crystal, functional, remark, result
P-3m1 HfS2(0001) on R-3c Ga2O3(0001), r2SCAN+rVV10, -, interfacial work of separation 0.388 J/m2; closest atomic contact across the interface 2.72 Å; interface dipole -0.662 eV
cubic sodium iodide (100)/cubic ruthenium monosilicide (100) interface, r2SCAN+rVV10, -, interfacial work of separation 0.874 J/m2; closest atomic contact across the interface 2.76 Å; interface dipole -0.822 eV
"Cmcm YGe(001) on Pnma NiGe(001), fit 2", r2SCAN+rVV10, -, interfacial work of separation 1.96 J/m2; closest atomic contact across the interface 2.36 Å; work function of the film minus that of the substrate -1.33 eV
Fd-3m La2Hf2O7(110) on I4mm BaSrTi2O6(100) [perovskite (110)], r2SCAN+rVV10, -, interfacial work of separation 1.09 J/m2; closest atomic contact across the interface 1.84 Å; interface dipole -0.130 eV
"Fm-3m LuS(100) on Pnma SrSnO3(101), fit 2", r2SCAN+rVV10, this method failed a lab check: work of separation, interfacial work of separation 2.97 J/m2
tetragonal magnesium fluoride (110)/orthorhombic zinc orthostannate (001) [spinel (100)] interface, r2SCAN+rVV10, -, interfacial work of separation 0.619 J/m2; closest atomic contact across the interface 2.03 Å; interface dipole 1.72 eV
hexagonal LaZn5 (11-21)/cubic boron arsenide (110) interface, r2SCAN+rVV10, this method failed a lab check: work of separation, interfacial work of separation 1.69 J/m2
cubic Co2FeAl (100)/tetragonal tin(IV) fluoride (001) interface, r2SCAN+rVV10, this method failed a lab check: work of separation, interfacial work of separation 1.40 J/m2